DFT results

formula & space group & theory & result \\
\hline
Mn₅B₂Ge & I4/mcm & r²SCAN & ρ 7.136 g cm⁻³; average nearest-neighbor distance ⟨dNN⟩ 2.151 angstrom; cell length a 5.648 angstrom; cell length c 10.77 angstrom; average distance between Ge and its 10 nearest neighbours 2.501 angstrom \\
ZrTaNi₄ & F4̄3m & GGA-PBEsol & ρ 10.80 g cm⁻³; average nearest-neighbor distance ⟨dNN⟩ 2.531 angstrom; cell length a 6.782 angstrom; average distance between Ni and its 6 nearest neighbours 2.398 angstrom \\
Sr3Hg2SnGe & C2/c & GGA-PBEsol & ρ 6.671 g cm⁻³; average nearest-neighbor distance ⟨dNN⟩ 3.012 angstrom; cell length a 6.481 angstrom; lattice parameter b 20.29 angstrom; cell length c 6.484 angstrom; lattice parameter β (conventional cell) 92.30 degrees \\
Mg₂Ag₃PdAl₄ & P1 & r²SCAN & ρ 5.723 g cm⁻³; average nearest-neighbor distance ⟨dNN⟩ 2.652 angstrom; cell length a 5.290 angstrom; lattice parameter b 5.307 angstrom; cell length c 6.947 angstrom; average distance between Ag and its 11 nearest neighbours 2.865 angstrom \\
TaW₇As₈ & Cm & r²SCAN & ρ 12.95 g cm⁻³; average nearest-neighbor distance ⟨dNN⟩ 2.552 angstrom; cell length a 12.30 angstrom; lattice parameter b 6.849 angstrom; cell length c 8.792 angstrom; lattice parameter β (conventional cell) 134.3 degrees \\
SrAg₂SnS₄ & I222 & r²SCAN & ρ 4.751 g cm⁻³; cell length a 6.889 angstrom; lattice parameter b 7.128 angstrom; average distance between Ag and its 2 nearest neighbours 2.474 angstrom \\
V₄Al₅Ga & P1̄ & r²SCAN & ρ 4.737 g cm⁻³; average nearest-neighbor distance ⟨dNN⟩ 2.600 angstrom; cell length a 4.884 angstrom; lattice parameter b 4.921 angstrom; cell length c 6.765 angstrom; average distance between Al and its 12 nearest neighbours 2.759 angstrom \\
CsRbCd₈P₄Bi₂ & C2/m & GGA-PBEsol & ρ 6.193 g cm⁻³; average nearest-neighbor distance ⟨dNN⟩ 2.742 angstrom; cell length a 26.04 angstrom; lattice parameter b 4.453 angstrom; cell length c 7.712 angstrom; lattice parameter β (conventional cell) 95.58 degrees \\
LaYO₃ & C2/m & GGA-PBEsol & ρ 6.231 g cm⁻³; average nearest-neighbor distance ⟨dNN⟩ 2.287 angstrom; cell length a 13.44 angstrom; lattice parameter b 3.814 angstrom; cell length c 6.499 angstrom; lattice parameter β (conventional cell) 118.0 degrees \\
Zr₆MnBi₂ & P6̄2m & GGA-PBEsol & ρ 8.776 g cm⁻³; average nearest-neighbor distance ⟨dNN⟩ 2.834 angstrom; cell length a 7.844 angstrom; cell length c 3.623 angstrom; average distance between Bi and its 11 nearest neighbours 3.144 angstrom \\
CsRb₃Ge₂Cl₆Br₂ & Amm2 & HSE06 & ρ 3.143 g cm⁻³; average nearest-neighbor distance ⟨dNN⟩ 2.886 angstrom; cell length a 7.457 angstrom; lattice parameter b 7.457 angstrom; cell length c 17.23 angstrom; average distance between Cs and its 9 nearest neighbours 3.707 angstrom \\
Cs₂KMoBr₄Cl₂ & I4/mmm & HSE06 & ρ 3.633 g cm⁻³; average nearest-neighbor distance ⟨dNN⟩ 2.870 angstrom; cell length a 8.142 angstrom; cell length c 10.91 angstrom; mean nearest-neighbor distance dNN(Br) 2.603 angstrom; mean nearest-neighbor distance dNN(Cl) 2.440 angstrom \\
Pd₆Ni₂AgSn₃ & C2/m & GGA-PBEsol & ρ 11.08 g cm⁻³; average nearest-neighbor distance ⟨dNN⟩ 2.733 angstrom; cell length a 9.572 angstrom; lattice parameter b 5.616 angstrom; cell length c 6.802 angstrom; lattice parameter β (conventional cell) 91.21 degrees \\
InGaAl10N10As2 & P1 & r²SCAN & ρ 4.127 g cm⁻³; average nearest-neighbor distance ⟨dNN⟩ 1.937 angstrom; cell length a 6.179 angstrom; lattice parameter b 6.588 angstrom; cell length c 8.605 angstrom; average distance between Ga and its 4 nearest neighbours 2.059 angstrom \\
Cs₂Cd₂Br₅Cl & I4/mmm & r²SCAN & ρ 4.622 g cm⁻³; average nearest-neighbor distance ⟨dNN⟩ 2.952 angstrom; cell length a 7.843 angstrom; cell length c 10.81 angstrom; average distance between Cl and its 2 nearest neighbours 2.639 angstrom; average distance between Br and its 2 nearest neighbours 2.772 angstrom \\
Y₈O₃N₃ & C222 & r²SCAN & ρ 5.721 g cm⁻³; average nearest-neighbor distance ⟨dNN⟩ 2.407 angstrom; cell length a 6.871 angstrom; lattice parameter b 9.854 angstrom; cell length c 6.870 angstrom; average distance between N and its 6 nearest neighbours 2.431 angstrom \\